Computed values

At the SevenNet-0 (machine-learned potential) level, Mn substituting for Ti in InNbTi2 (space group Fm-3m, #225) (1 out of 16) shows a substitution energy of 0.27 eV.

At the DFT (LDA) level, Cl substituting for O (2-fold site) in ZnP2O4H4 (space group Pmma, #51) (1 out of 16) (remark: doubtful: it includes the strain energy of another functional's geometry) shows a substitution energy of 4.71 eV.